DFT results

[PBE] CsRbF₂ (space group P4/mmm): energy of mixing from RbF and CsF in the Fm-3m structure = 13.73 meV/atom